Simulation summary

| Compound | Symmetry | Theory | Result |
|---|---|---|---|
| GeBiO2I | I4mm, tetragonal | DSH | onset of strong absorption (10 per μm) 3.923 eV; reflectance at 589 nm 19.95 %; refractive index at 589 nm 2.615; extinction coefficient at 589 nm 0.000; refractive index at 193 nm 2.278; extinction coefficient at 193 nm 2.367 |
| Ti2SnZrTe8 | C2/m, monoclinic | r2SCAN+D3(BJ) | density 6.151 g/cm³; mean distance to the nearest neighbour 2.805 Å; lattice constant a 13.06 Å; lattice constant b 7.936 Å; lattice constant c 9.468 Å; β of the conventional cell 133.1 ° |